## B19 TiAu(100) surface (Pmma), 4.6 Å film
PBEsol+SOC results
E_vac − E_F: 4.44 eV

## ZrBi (P213), neutral Zr vacancy, 32-atom cell
HSE06 hybrid DFT results
D(E) averaged from about 0.4 eV below to about 0.4 eV above E_F: 0.445 states/eV per atom

## TiHf2TaSe8 (P2/m), Bi substituting for Hf (site 1 of 2), 1 in 4
SCAN+rVV10 results
D(E) averaged from about 0.4 eV below to about 0.4 eV above E_F: 0.450 states/eV per atom

## MnRhTe (F-43m), (110) surface, 6.4 Å film
r2SCAN+SOC results
total magnetic moment per atom: 1.35 μB per atom

## TaRu3Ge2(110) surface (P4/mmm), 8.5 Å film
DFT-LDA results
E_vac − E_F: 4.82 eV

## In3Ga2As2Sb3(11-20) surface (R3m), 6.6 Å film
HISS results
remark: doubtful: it includes the strain energy of another functional's geometry
surface formation energy: 0.59 J/m2

## BaCuBiTe3 (P-1), Pb substituting for Bi, 1 in 6
BEEF-vdW results
remark: doubtful: it includes the strain energy of another functional's geometry
substitution energy E_sub: -0.32 eV

## In3Ga2N5 (I-4m2), Cd substituting for In (site 2 of 2), 1 in 15
r2SCAN+D3(BJ) results
substitution energy E_sub: 2.37 eV

## Ti4Ga5Sn (P4/m)
MACE-MPA-0 (machine-learned potential) results
Hill-averaged shear modulus G_H: 56.90 GPa
polycrystalline Young's modulus (Hill): 143.4 GPa
C11: 163.1 GPa
C12: 49.99 GPa
C13: 76.01 GPa
C33: 171.1 GPa

## karrooite (magnesium dititanate) (Cmcm), Na substituting for Mg, 1 in 6
LC-ωPBE results
total spin magnetic moment of the cell: 1 μ_B
largest local magnetic moment (spin contribution): 0.246 μ_B

## RbLaSiC4N8 (I-4), neutral N vacancy (3-fold site), 30-atom cell, from the pure elements
HSE06 hybrid DFT results
energy of formation: 3.14 eV

## MgZn3SeTe3 (Cm)
HISS results
calculated band gap: 2.24 eV

## BaSr3Rh2H10 (Pmm2)
RPA@r2SCAN results
alloy formation enthalpy from the I4mm parent compounds Sr2RhH5 and Ba2RhH5: 10.25 meV/atom

## Bi4V2O11 (P-1)
HSE06 hybrid DFT results
lattice parameter a: 5.748 Å
unit cell dimension b: 5.753 Å
lattice parameter c: 8.264 Å

## HfZr3NbN5 (I4mm), neutral interstitial C atom, 50-atom cell
HISS results
remark: doubtful: the cells may differ in a second way, such as a distortion that only some of them made, so their differences needn't come from the stated change
D(E) averaged from about 0.4 eV below to about 0.4 eV above E_F: 0.214 states/eV per atom

## Sr2UNiO6 (Fm-3m)
GGA-PBEsol results
remark: doubtful
formation enthalpy: -2.64 eV/atom

## Ru3Ir2Cu2Al3 (P-1), neutral Al vacancy (8-fold site), 30-atom cell, from the pure elements
GGA-PBEsol results
energy of formation: 4.26 eV

## Ba2TaS2Se2(100) surface (I4/mmm), 9.5 Å film
HSEsol results
D(E) averaged from about 0.2 eV below to about 0.2 eV above E_F: 0.215 states/eV per atom

## La4SbTe2S (P2/m)
PET-MAD-S 1.6 (machine-learned potential) results
cell volume per atom: 32.0 Å³/atom

## Hf4CoAg(110) surface (P4/mmm), 6.7 Å film
r2SCAN meta-GGA results
remark: doubtful: it includes the strain energy of another functional's geometry
surface formation energy: 2.07 J/m2

## La4AgZn2Al (R-3m), Ga substituting for Al, 1 in 4
r2SCAN+D3(BJ)-ATM+SOC results
remark: doubtful: it includes the strain energy of another functional's geometry
substitution energy E_sub: -0.53 eV

## wurtzite ZnS (P63mc)
HSE06 hybrid DFT results
calculated band gap: 3.37 eV
experimental value: band gap = 3.91 eV (2H, 2 K, gap at Gamma)

## Bi2Sb2S3Te3 (P2/m)
HSE06+D3 results
calculated band gap: 0.43 eV

## SrNbO3(11-20) surface (R-3c), 8.5 Å film
r2SCAN meta-GGA results
D(E) averaged from about 0.2 eV below to about 0.2 eV above E_F: 0.385 states/eV per atom

## ordered BeSe0.5Te0.5(110) surface (I-42d), 11.4 Å film
SevenNet-l3i5 (machine-learned potential) results
surface formation energy: 0.37 J/m2

## SnZrPtSTe4Se (Cm)
r2SCAN meta-GGA results
formation enthalpy: -0.61 eV/atom

## AuCuSnBi (P3m1)
DFT-LDA results
remark: doubtful
⟨v_F⟩: 7.992 10⁵ m/s

## Ta4In(001) surface (I4/m), 3.5 Å film
GGA-PBEsol results
E_vac − E_F: 3.69 eV

## Ni3Sn7 (Im-3m), neutral Sn vacancy (7-fold site), 40-atom cell
r2SCAN meta-GGA results
remark: doubtful
D(E) averaged from about 0.4 eV below to about 0.4 eV above E_F: 0.532 states/eV per atom

## ordered Hf0.25Ti0.75Si(110) surface (Pmc21), 8.3 Å film
PET-OMat-S (machine-learned potential) results
surface formation energy: 2.13 J/m2

## Fe5Co2Rh (I4/mmm)
HSE06 hybrid DFT results
total magnetic moment per atom: 2.41 μB per atom

## In5N3As2(11-20) surface (R-3m), 5.2 Å film
r2SCAN meta-GGA results
surface formation energy: 0.74 J/m2